Simulation summary

| Compound | Space group | System | experiment | Theory | Remark | Result |
|---|---|---|---|---|---|---|
| Sr-Au-Zn compound Sr₂AuZn | P2₁/m, no. 11 | - | - | DFT-r2SCAN | - | ρ 5.982 g/cm3; mean nearest-neighbour (NN) spacing 2.988 Å; lattice constant a 6.295 Å; cell length b 4.522 Å; lattice parameter c 9.016 Å; angle between the a and c axes of the conventional cell 108.8 deg |
| LiGaSnSe4 | Ama2 | - | - | DFT-HSE06 | - | ρ 4.560 g/cm3; mean nearest-neighbour (NN) spacing 2.424 Å; lattice constant a 8.051 Å; cell length b 8.288 Å; lattice parameter c 11.16 Å |
| Ti-Mo compound Ti₄Mo | R3̄m, no. 166 | - | - | DFT-r2SCAN | - | ρ 5.726 g/cm3; mean nearest-neighbour (NN) spacing 2.600 Å; lattice constant a 4.577 Å; lattice parameter c 13.78 Å; mean first-shell distance ⟨R⟩ for the Ti site 2.907 Å |
| Nb-Mo-Co-Al compound Nb₂MoCo₆Al₃ | P4/mmm, no. 123 | - | - | DFT-PBEsol | - | ρ 8.111 g/cm3; mean nearest-neighbour (NN) spacing 2.484 Å; lattice constant a 2.737 Å; lattice parameter c 19.58 Å; mean distance between the niobium site and the 8 closest atoms 2.645 Å |
| RbYIn₂I₆ (rubidium yttrium indium iodide) | R3, no. 146 | - | - | DFT-HSE06 | - | ρ 3.922 g/cm3; mean nearest-neighbour (NN) spacing 3.179 Å; lattice constant a 8.677 Å; lattice parameter c 22.70 Å; mean distance between the rubidium site and the 6 closest atoms 3.697 Å |
| Ti-Mn-Pt compound Ti₃MnPt₁₂ | Im3̄m, no. 229 | - | - | DFT-r2SCAN | - | ρ 17.54 g/cm3; mean nearest-neighbour (NN) spacing 2.753 Å; lattice constant a 7.835 Å; mean distance between the titanium site and the 12 closest atoms 2.763 Å |
| MnRh5Co2 | I4/mmm | - | - | DFT-PBEsol | - | ρ 11.36 g/cm3; mean nearest-neighbour (NN) spacing 2.572 Å; lattice constant a 3.722 Å; lattice parameter c 14.51 Å; mean distance between the cobalt site and the 12 closest atoms 2.581 Å |
| hafnium diselenide (HfSe₂) | P4₂/nmc, no. 137 | - | HfSe2 (P-3m1): density = 7.46 g/cm³ | DFT-HSE06 | - | ρ 7.891 g/cm3; mean nearest-neighbour (NN) spacing 2.663 Å; lattice constant a 4.593 Å; lattice parameter c 6.713 Å; mean distance between the selenium site and the 2 closest atoms 2.663 Å |
| Ag-Zn compound Ag₅Zn₃ | Amm2, no. 38 | - | - | DFT-r2SCAN | - | ρ 9.487 g/cm3; mean nearest-neighbour (NN) spacing 2.745 Å; lattice constant a 2.882 Å; cell length b 5.762 Å; lattice parameter c 15.51 Å; mean first-shell distance ⟨R⟩ for the Zn site 2.777 Å |
| HfPt6Ag | Cmmm | Cmmm order | - | DFT-r2SCAN | - | ρ 19.04 g/cm3; mean nearest-neighbour (NN) spacing 2.791 Å; lattice constant a 5.647 Å; cell length b 16.91 Å; lattice parameter c 7.981 Å |
| Zn₃CuS₄ (zinc copper sulfide) | P4̄3m, no. 215 | - | - | DFT-PBEsol | - | ρ 4.322 g/cm3; mean nearest-neighbour (NN) spacing 2.276 Å; lattice constant a 5.302 Å; mean distance between the sulfur site and the 4 closest atoms 2.296 Å |
| Bi3 Cu3 Se1 Te5 | Cm, no. 8 | - | - | DFT-r2SCAN | doubtful: the cells may differ in a second way, such as a distortion that only some of them made, so their differences needn't come from the stated change | ρ 7.374 g/cm3 |
| NbV₅C₃ (niobium vanadium carbide) | P31m, no. 157 | - | - | DFT-r2SCAN | - | ρ 6.229 g/cm3; mean nearest-neighbour (NN) spacing 2.019 Å; lattice constant a 5.067 Å; lattice parameter c 4.600 Å; mean distance between the vanadium site and the 3 closest atoms 2.034 Å |
| Zr-Ta compound Zr₂Ta₅ | I4/mmm, no. 139 | - | - | DFT-r2SCAN | - | ρ 13.21 g/cm3; mean nearest-neighbour (NN) spacing 2.884 Å; lattice constant a 3.339 Å; lattice parameter c 24.52 Å; mean distance between the zirconium site and the 14 closest atoms 3.253 Å |
| NiSn2 | I4/mcm | - | - | DFT-r2SCAN | - | ρ 8.709 g/cm3; mean nearest-neighbour (NN) spacing 2.749 Å; lattice constant a 6.375 Å; lattice parameter c 5.557 Å; mean distance between the nickel site and the 10 closest atoms 2.755 Å |
| Cl1 I1 Te1 Zr1 | R3m, no. 160 | - | - | r2SCAN+D3(BJ) | - | ρ 5.178 g/cm3; mean nearest-neighbour (NN) spacing 2.870 Å; lattice constant a 4.400 Å; lattice parameter c 21.87 Å; mean distance between the chlorine site and the 3 closest atoms 2.544 Å |
| MgHg₂Zn₂Te₅ (magnesium mercury zinc telluride) | C222₁, no. 20 | - | - | DFT-HSE06 | - | ρ 6.123 g/cm3; mean nearest-neighbour (NN) spacing 2.730 Å; lattice constant a 6.378 Å; cell length b 31.86 Å; lattice parameter c 6.377 Å |
| Zr12ScAl5N6 | P-62m | - | - | DFT-r2SCAN | - | ρ 5.629 g/cm3; mean nearest-neighbour (NN) spacing 2.453 Å; lattice constant a 5.618 Å; lattice parameter c 14.66 Å; mean distance between the scandium site and the 12 closest atoms 3.169 Å |
| SnZrSe2Te2 | Cm | - | - | r2SCAN+D3(BJ) | - | ρ 5.835 g/cm3; mean nearest-neighbour (NN) spacing 2.743 Å; lattice constant a 14.86 Å; cell length b 3.855 Å; lattice parameter c 7.014 Å; angle between the a and c axes of the conventional cell 118.0 deg |
| PdSi₂ (palladium silicide) | I4/mmm, no. 139 | - | - | DFT-r2SCAN | - | ρ 5.995 g/cm3; mean nearest-neighbour (NN) spacing 2.384 Å; lattice constant a 3.533 Å; lattice parameter c 7.216 Å; minimum Pd–neighbor distance d_min 2.426 Å |
| Hf-Co compound HfCo₈ | I4/mmm, no. 139 | - | - | DFT-r2SCAN | - | ρ 10.20 g/cm3; mean nearest-neighbour (NN) spacing 2.394 Å; lattice constant a 7.695 Å; lattice parameter c 3.575 Å; mean distance between the cobalt site and the 12 closest atoms 2.543 Å |
| MgCu₂F₆ (magnesium copper fluoride) | P3̄1m, no. 162 | - | - | DFT-PBEsol | - | ρ 4.428 g/cm3; mean nearest-neighbour (NN) spacing 2.024 Å; lattice constant a 5.107 Å; lattice parameter c 4.407 Å; mean distance between the copper site and the 6 closest atoms 2.024 Å |
| Mg4Pt2PdCu | R-3m | - | - | DFT-r2SCAN | - | ρ 8.831 g/cm3; mean nearest-neighbour (NN) spacing 2.704 Å; lattice constant a 4.435 Å; lattice parameter c 21.77 Å; mean distance between the copper site and the 8 closest atoms 2.718 Å |
| praseodymium bromide (PrBr₃) | Cmcm, no. 63 | - | PrBr3 (hexagonal, P63/m): density = 5.28 g/cm³ (298 K) | rev-vdW-DF2 | - | ρ 5.315 g/cm3; mean nearest-neighbour (NN) spacing 2.968 Å; lattice constant a 4.126 Å; cell length b 12.57 Å; lattice parameter c 9.167 Å; mean distance between the praseodymium site and the 8 closest atoms 3.027 Å |